Q: What does DFT (r2SCAN) give for an As dangling bond backed by one each of Al, Ga and In, with an Cl atom added, near the interface of Al2O3 on As-terminated In0.5Ga0.5As(001) (1.1 Å into the In0.5Ga0.5As from interface 1, the upper As-terminated (001) face of In0.5Ga0.5As against Al2O3) (remark: one site in one model; shallow levels aren't counted; a lower structure may be missing; the passivant doesn't stay bonded at the defect; the defect moves or rebonds away from this site)?
A: The stable charge state for EF from EV to EC in In0.5Ga0.5As is 0.00 e.